According to DFT-r2SCAN, ZnMg4S2Te3 (R3m) has an energy of formation of -1.14 eV/atom.